Q: What does r²SCAN+rVV10 give for TiCl4 precursor or reactant on an unpassivated monoclinic ZrO2(001) surface (coverage 0.93 per nm², reacted: split into TiCl3 (on O and Zr) and Cl (on Zr), 1 Ti-Cl bond opened) (remark: not checked against measurements; the surface is metastable, as it has a lower form; other products may be lower)?
A: The reactive adsorption energy from the gas (negative if exothermic) is -4.07 eV.

Q: What does r²SCAN-D4/SMD//B3LYP-D4 with no outer waters give for the aqueous conversion of [Zn(NH3)(H2O)5]²⁺ (octahedral, singlet) to [Zn(NH3)(H2O)4]²⁺ (trigonal bipyramidal, singlet) (balanced by liquid water) (remark: not checked against measurements)?
A: The standard Gibbs energy change at 25 °C is 10.6 kJ/mol.

Q: What does scalar-relativistic r²SCAN give for an isolated pair of neutral H and Sr atoms (lowest electronic state found)?
A: The energy of the next electron configuration found above the lowest (0.05 Å apart) is 0.08 eV, the energy of the next electron configuration found above the lowest (0.1 Å apart) is 0.22 eV, the energy of the next electron configuration found above the lowest (0.125 Å apart) is 0.36 eV, the energy of the next electron configuration found above the lowest (0.15 Å apart) is 0.41 eV, the energy of the next electron configuration found above the lowest (0.2 Å apart) is 0.34 eV and the energy of the next electron configuration found above the lowest (0.25 Å apart) is 0.23 eV.

Task: estimate the PBE0-D3(BJ)/SMD//B3LYP-D4 result for the reaction of HCl with ZrF3–OZr(OH)3 (model compound for ZrO2) that cleaves the Zr–O linkage in aqueous solution (3 additional explicit water molecules, 1 M preassociated etchant, incoming ligand binds to the metal first) (remark: this method missed its lab check; includes the metal's uptake of water; the metal may hold too few waters; forms with a further bridge, which can be much lower, were left out).
Answer: Gibbs energy of the reactant complex relative to the separated reactants (25 °C) -78.2 kJ/mol, Gibbs energy of the first transition state relative to the separated reactants (Zr-Cl forms, 25 °C) -56.0 kJ/mol, Gibbs energy of the intermediate relative to the separated reactants (with the bond whole and a new group other than water on the metal, 25 °C) -101.8 kJ/mol, Gibbs energy of the second transition state relative to the separated reactants (Zr-O breaks, 25 °C) -50.5 kJ/mol and Gibbs energy of the product complex relative to the separated reactants (25 °C) -69.4 kJ/mol

Task: estimate the r²SCAN+rVV10 result for rocksalt-structured Al0.75Sc0.25N with substitutional Gd at a cation fraction of 4.17% (relaxed lattice parameters and positions (zero stress), one Al34Sc12Gd2N48 SQS, no configurational averaging).
Answer: effective coordination number of Al 5.8, mean bond length of Al 2.071 Å, effective coordination number of Sc 5.9, mean bond length of Sc 2.165 Å, effective coordination number of Gd 5.9 and mean bond length of Gd 2.250 Å

Q: What does r²SCAN+rVV10 give for the reaction Si-OH + HF → Si-F + H2O of one molecule with one Si-OH bond in amorphous SiO2 network averaging 1/6 OH group per Si atom (model stoichiometry Si36O75H6) (at one 1.61 Å bond picked as typical, with the attacked Si bonded to 4 O, and the leaving O to 1 H and 1 Si at an angle of 127° to the bond, with the molecule beside it, before it reacts) (remark: the glass is a bond-switching model)?
A: The Bader charge of the attacked Si is 3.26 e, the Bader charge of the leaving O is -1.47 e, the Bader charge of the molecule's F is -0.79 e and the Bader charge of the transferred H is 0.74 e.

Task: estimate the r²SCAN on r²SCAN+rVV10 geometries result for intact adsorbed GaEt3 on bare C54-phase TiSi2(001) (0.64 nm⁻² coverage) (remark: the thin slab distorts; the surface is metastable, as it has a lower form; at best metastable, as a reacted form is lower).
Answer: work function with the adsorbate 3.59 eV

Task: estimate the r2SCAN result for the Rh_i defect in alpha-Al2O3 (R-3c) (total spin moment of 0 μB in the -1 charge state and 1 μB in the -2 charge state) (remark: the same atoms are lower as another defect).
Answer: mass-weighted displacement ΔQ between the charge states (-1/-2) 3.30 amu^½ Å and largest displacement of an atom between the charge states (-1/-2) 0.26 Å

Q: What does LC-ωPBE-D3(BJ)/SMD//B3LYP-D4 give for aqueous Si-N scission with F⁻ as the etching species (Si(NH2)3-N(CH3)2 cluster for SiCN) (plus 3 explicit H2O, etchant conc. 1 M, proceeding associatively) (remark: this method missed its lab check)?
A: The Gibbs energy of the reactant complex relative to the separated reactants (25 °C) is 32.0 kJ/mol, the Gibbs energy of the first transition state relative to the separated reactants (Si-F forms, 25 °C) is 77.1 kJ/mol, the Gibbs energy of the first intermediate relative to the separated reactants (adduct, 25 °C) is 62.0 kJ/mol, the Gibbs energy of the second intermediate relative to the separated reactants (adduct, 25 °C) is 38.6 kJ/mol, the Gibbs energy of the third transition state relative to the separated reactants (Si-N breaks, 25 °C) is 60.6 kJ/mol and the Gibbs energy of the product complex relative to the separated reactants (25 °C) is 1.9 kJ/mol.

Q: What does HSE06 on r²SCAN geometries give for a Zn atom (bonded to 4 O; 2.89 Å from the defect) at an O vacancy (charge +2; the missing O was bonded to 1 In, 1 Ga and 1 Zn; nearest metals In at 2.8 Å, Zn at 2.9 Å, Ga at 3.1 Å, In at 3.3 Å and Ga at 3.5 Å) in non-crystalline In–Ga–Zn oxide with [In]:[Ga]:[Zn] = 2:3:1 (remark: such values missed their lab check; a learned potential made the glass; includes a lasting rearrangement of the glass)?
A: The quadrupole coupling C_Q of ⁶⁷Zn is 32.9 MHz.

Task: estimate the PBEsol result for the (11-22) twin boundary in WC-type TaN (remark: not checked against measurements).
Answer: grain boundary energy 2.946 J/m²

Q: What does r²SCAN + spin-orbit coupling give for Ti2AlN (P63/mmc) (remark: not checked against measurements)?
A: The ballistic conductance per area (across the (0001) plane) is 0.474 ×10¹⁵ S/m², the ballistic conductance per area (across the (10-10) plane) is 0.523 ×10¹⁵ S/m², the ballistic conductance per area (across the (11-20) plane) is 0.524 ×10¹⁵ S/m², the ballistic conductance per area (across the (10-11) plane) is 0.536 ×10¹⁵ S/m² and the ballistic conductance per area (mean over all planes) is 0.542 ×10¹⁵ S/m².

Task: estimate the r2SCAN result for an O atom (bonded to 2 In and 2 Zn; 2.75 Å from the defect) at an O vacancy holding one H (charge +1; as H on metal; the missing O was bonded to 1 In, 2 Ga and 1 Zn; nearest metals Zn at 2.0 Å, Ga at 2.2 Å, In at 2.3 Å, Zn at 3.3 Å and Ga at 3.4 Å) in amorphous InGaZnO4 (remark: such values missed their lab check; a learned potential made the glass; includes a lasting rearrangement of the glass).
Answer: quadrupole coupling C_Q of ¹⁷O -2.57 MHz and field-gradient asymmetry η 0.79

Task: estimate the HSE06 result for B2Co3Zr (P6/mmm) (r2SCAN-optimized geometry) (remark: the lattice has imaginary phonons at 295 K in one or more functionals).
Answer: mean Fermi velocity 6.71 ×10⁵ m/s

Q: What does r²SCAN+rVV10 on rescaled rev-vdW-DF2 geometries give for a single Ga impurity on a subsurface Ni site 4.0 Å deep in ferromagnetic Ni(111) (remark: the same calculation in rev-vdW-DF2 missed its lab check on pure metals)?
A: The substitution energy (Ga taken from gaseous GaH3 minus 3/2 H2, Ni returned to ferromagnetic solid Ni) is -2.51 eV.

Task: estimate the r2SCAN result for an O vacancy in an Mo(110)–a-Al2O3–Mo(110) sandwich containing 6.2 surplus O atoms per nm² (3-fold Al-coordinated site in a-Al2O3, 8.2 Å from the electrode's outermost plane at interface 1, 8.9×10¹³ cm⁻²) (remark: one site in one model; only metastable here; not checked against measurements).
Answer: formation energy at the electrode's Fermi level (against O2 molecules) 6.88 eV, scavenging energy to move this site's O into the electrode (negative if favourable) (between the electrode's inner atoms) 5.75 eV and energy to move this site's O to the nearer interface (negative if favourable) 2.11 eV

Task: estimate the transition-state theory on HSE06-D3(BJ)//r²SCAN+rVV10 result for the etch step (*Si)3SiH + HBr(g) → (*Si)3SiBr + H2(g) (HBr replacing H) on Si(111) whose top-layer Si atoms each carry one H (surface unit cell of 1.15 nm²) (remark: r2SCAN+rVV10 missed its lab check on barriers).
Answer: log10 of the rate of crossing the barrier in s⁻¹ (from the gas at 1 Torr, per free site, 25 °C) -14.8, log10 of the rate of crossing the barrier in s⁻¹ (from the gas at 1 Torr, per free site, 250 °C) -7.1, log10 of the rate of crossing the barrier in s⁻¹ (from the gas at 1 Torr, per free site, 600 °C) -2.9, log10 of the rate constant of crossing the barrier in s⁻¹ (from the adsorbed state, 25 °C) -8.4 and log10 of the rate constant of crossing the barrier in s⁻¹ (from the adsorbed state, 250 °C) 0.4

Task: estimate the HSE06 result for L1₂-ordered AgPt3 (r2SCAN-optimized geometry).
Answer: product ρλ of resistivity and mean free path (constant mean free path) 7.24 ×10⁻¹⁶ Ω m²

Task: estimate the unimolecular rate theory on PBE0-D3(BJ) result for gaseous HfBr3 (10 Pa in 100 Pa N2) (remark: the same calculation in ωB97M-V missed its lab check on main-group rates).
Answer: log10 of an upper bound on the total one-step unimolecular decomposition rate in s⁻¹ (100 °C) -46.5, log10 of an upper bound on the total one-step unimolecular decomposition rate in s⁻¹ (200 °C) -33.9, log10 of an upper bound on the total one-step unimolecular decomposition rate in s⁻¹ (300 °C) -25.8 and log10 of an upper bound on the total one-step unimolecular decomposition rate in s⁻¹ (400 °C) -20.2

Task: estimate the HSE06 ΔSCF result for a Si atom (bonded to 1 H at 1.46 Å, 2 O at 1.63 to 1.67 Å and 1 C at 1.91 Å; bonded to the added H; 1.2 Å into the amorphous SiO2 from the interface at the C face (000-1) of 4H-SiC) at interstitial H (charge -1; 1.7 Å into the amorphous SiO2 from the interface at the C face (000-1) of 4H-SiC) in a stack of SiO2 on the basal planes of 4H-SiC (remark: atoms' shifts narrowly missed their lab check; one small model of the interface; atoms move off their sites; the frozen core made Si's shifts 12% too large in test molecules; includes this model's interface dipole).
Answer: core-level Si 2p binding-energy shift (relative to the mean line inside the 4H-SiC without the defect) 0.28 eV

Task: estimate the r²SCAN+rVV10 result for an N atom (bonded to 2 C and Si) of intact adsorbed SiH3(NiPr2) on bare Cu(111) (coverage 1.14 per nm²) (remark: at best metastable, as a reacted form is lower).
Answer: shortest bond length N-C 1.48 Å, longest bond length N-C 1.49 Å, bond length N-Si 1.74 Å and height above the adsorbate-free surface's top heavy atom 2.9 Å

Task: estimate the PBE0-D3(BJ)//ωB97X-D3(BJ) result for the gas-phase dissociation BMe2(SMe) → BMe2 + SMe (remark: not checked against measurements).
Answer: bond dissociation energy at 0 K 4.46 eV

Task: estimate the r²SCAN+rVV10//rev-vdW-DF2 result for CH3O(ads) → HCHO(ads) + H(ads) on NiAl(110) with mixed Al/Ni termination (remark: not checked against measurements).
Answer: reaction energy (each species adsorbed separately) 0.53 eV

Q: What does PBEsol on r²SCAN geometries give for the γ-line for a rigid shift of 1/3[1-100] on the (0001) plane of InN (P63mc) (glide-set slip) (remark: not checked against measurements)?
A: The unstable stacking fault energy (relaxed only along the normal) is 1395 mJ/m² and the fault energy after the whole slip (relaxed only along the normal) is 70.2 mJ/m².

Q: What does rev-vdW-DF2 give for the reaction Sc(CH3CH(CH2)CH3)I2* → Sc(CH3C(CH2)CH3)I2* + H* on Al/Sc-terminated Al3Sc(111) (remark: this method missed its lab check; the barrier may be too low, as DFT didn't follow the whole path)?
A: The activation barrier from the adsorbed reactant is 0.62 eV.

Q: What does LDA give for (Y, Gd)-codoped Hf0.5Zr0.5O2 in the antipolar Pbca structure (3.12% and 3.12% cation substitution, respectively, with compensating vacancies at 1.56% of O sites) (relaxed lattice parameters and positions (zero stress), one Hf15Zr15YGdO63 SQS, no configurational averaging) (remark: not checked against measurements)?
A: The energy relative to the polar Pca21 phase is -11.9 meV per formula unit.

Q: What does r²SCAN with a full core hole give for an O atom (of a hydroxyl; neighbours Ga at 2.15 Å (which has 5 O), In at 2.16 Å (5 O); H at 0.967 Å; 0.97 Å from the defect) at interstitial H (charge +1; as a hydroxyl; nearest metals Ga at 2.6 Å, In at 2.6 Å, In at 2.6 Å, In at 3.0 Å and Zn at 3.2 Å) in non-crystalline In–Ga–Zn oxide with [In]:[Ga]:[Zn] = 3:1:1 (smeared by 1 eV, energy axis anchored to the peak position measured for ZnO) (remark: such values missed their lab check; a learned potential made the glass)?
A: The onset of the O K-edge absorption (where the cross-section reaches 0.25 Mb) is 532.61 eV, the centroid of the O K-edge absorption (over 528 to 548 eV) is 538.98 eV, the peak energy of the O K-edge absorption (1st of 3 peaks) is 534.9 eV, the peak energy of the O K-edge absorption (2nd of 3 peaks) is 536.3 eV and the peak energy of the O K-edge absorption (3rd of 3 peaks) is 540.5 eV.

Task: estimate the r2SCAN result for the Σ9 (111)/(-1-15)[1-10] asymmetric tilt grain boundary in diamond-cubic C (remark: not checked against measurements).
Answer: work of cleaving the perfect crystal on the boundary's planes 12.16 J/m²

Q: What does r²SCAN+rVV10 on rev-vdW-DF2 geometries give for an ordered monolayer of the sulfonic acid C12H26O3S (R-SO3H → RSO3* + ½ H2, R = dodecyl) on bare W(110) (3.54 molecules per nm², 1 per cell) (remark: this kind of calculation missed its lab check; such changes were mostly too negative)?
A: The change in work function on coating is -3.26 eV.

Task: estimate the rev-vdW-DF2//r²SCAN+rVV10 result for the reaction Si-H* + aniline → Si-NHPh* + H2 on α-cristobalite SiO2(101) slab with 4.9 Si-H terminations per nm² of surface (1.63 nm² surface unit cell) (remark: r2SCAN+rVV10 missed its lab check on barriers).
Answer: activation barrier (from the adsorbed state) 1.89 eV and transition-state energy (relative to the separated reactants) 1.47 eV

Task: estimate the PBE0-D3(BJ)//ωB97X-D3(BJ) result for the ligand-exchange reaction Ni(tmeda)Cl2(g) + Si2H6(g) → NiH(tmeda)Cl(g) + SiH3SiH2Cl(g) (tmeda: tetramethylethylenediamine) (remark: not checked against measurements; the saddle lies below the separated products).
Answer: activation enthalpy at 298 K (from separated reactants, triplet path) 69.4 kJ/mol

Q: What does ωB97M-V/SMD//B3LYP-D4 give for the aqueous cleavage of the Si-O bond of Si(OH)2-O in the ring Si(OH)2O(SiH2O) (a cluster model of strained SiO2) by water (3 further explicit waters, in pure water, associative path) (remark: this method missed its lab check; the change with temperature is unreliable)?
A: The Gibbs energy barrier at 80 °C (largest rise from the reactants or any minimum reached first) is 41.5 kJ/mol, the log10 of the Eyring rate per bond in s⁻¹ (80 °C, in pure water) is 6.7, the Gibbs energy barrier at 160 °C (largest rise from the reactants or any minimum reached first) is 56.5 kJ/mol and the log10 of the Eyring rate per bond in s⁻¹ (160 °C, in pure water) is 6.1.